Simulation summary

According to LAK ΔSCF on r2SCAN geometries, a Zn atom (neighbours O at 1.85, 1.90 and 2.02 Å; H at 1.66 Å; nearest metal Zn at 2.81 Å; 1.62 Å from the defect) at an O vacancy holding one H (charge -1; as H on metal; the missing O was bonded to 1 In, 1 Ga and 2 Zn; nearest metals Zn at 1.6 Å, Zn at 1.9 Å, Ga at 2.2 Å, In at 2.6 Å and Ga at 3.0 Å) in melt-quenched amorphous InGaZnO$_{4}$ (quench rate 3 K/ps) (remark: not checked against measurements; a learned potential made the glass; metals trap two of the electrons, and in HSE06 such forms are almost never as stable as charge +1; without the cell's charged background, about 0.2 eV higher per unit of positive charge) has a ΔE$_{B}$(Zn 2p) with respect to the pristine-film Zn average of 0.17 eV. According to HSE06+D3(BJ)//r2SCAN+rVV10, 6-atom Ti cluster on α-cristobalite SiO$_{2}$(101) with 4.9 F per 100 Å² (lowest-lying isomer found, unreacted with the support) (remark: the same calculation in r2SCAN+rVV10 missed its lab check; an atom lies within the surface; rests on an intact structure that is metastable against reacting with the surface; the program warned about an electronic state) has an island binding energy per atom with respect to well-separated adatoms (> 0 if bound) of 2.22 eV, an average binding energy per atom of the supported cluster, free-atom reference (positive = bound) of 2.59 eV and a splitting energy into 4-atom + 2-atom adsorbed clusters of 3.37 eV. At the rev-vdW-DF2 level, the reaction Ru(C$_{2}$H$_{5}$)* + O* → Ru(C$_{2}$H$_{4}$)* + OH* on the Ru(0001) surface shows a TS C···H distance (bond cleavage) of 1.54 Å, a H-O bond length in the transition state (forming bond) of 1.25 Å, an abs(ν$_{imag}$) at the TS, rigid slab of 1330 cm^-1, a net charge on the adsorbate at the saddle point (Bader partitioning) of -0.60 e and a ΔE$_{ZPE}$‡ for the forward reaction of -0.14 eV.